Simulation summary

A (001)-oriented surface of Pd4Ag (Immm) (d_slab = 20.8 Å) was studied in N12 (remark: doubtful: it includes the strain energy of another functional's geometry), where its E_surf equals 1.76 J/m². Within MACE-MPA-0 (machine-learned potential), the (110) surface of Sr3Pd2Ge4 (C2/m) (7.8 Å film) is found to have an E_surf of 0.76 J/m².